{"compound": "Rh", "space_group": "Fm-3m", "system": "constant hydrostatic P = 4 GPa, tension ∥ [111], other σij relaxed, σ and ε referenced to the state under P alone", "method": "r2SCAN", "remark": "run without spin, though a magnetic state lies lower at the highest stress; past the first instability in r2SCAN", "shortest interatomic distance d(Rh–Rh) at the highest stress for pairs that were neighbours before straining [Å]": 2.59, "maximum Rh-Rh distance at maximum stress among pairs that are neighbors at zero strain [Å]": 3.07}